According to optB88-vdW//rev-vdW-DF2, CN(ads) → C(ads) + N(ads) on Rh(111) (remark: the same calculation in rev-vdW-DF2 missed its lab check) has an activation energy from the adsorbed reactant of 1.52 eV.
At the r²SCAN level, an O atom (bonded to 2 In and 1 Zn; 2.98 Å from the defect) at an O vacancy holding one H (charge -1; as H on metal; the missing O was bonded to 1 In and 3 Zn; nearest metals In at 1.6 Å, In at 1.8 Å, Zn at 2.0 Å, Zn at 3.6 Å and In at 3.9 Å) in amorphous InGaZnO4 (cooled at 270 K/ps) (remark: not checked against measurements; a learned potential made the glass; metals trap two of the electrons, and in HSE06 such forms are almost never as stable as charge +1; includes a lasting rearrangement of the glass; without the cell's charged background, about 0.2 eV higher per unit of positive charge; with the core hole its sign may differ) shows an O 1s binding energy shift in the initial-state approximation, relative to the O mean in the pristine film of -0.35 eV and an initial-state O 1s core-level binding energy shift relative to the same atom in the defect-free structure of -0.02 eV.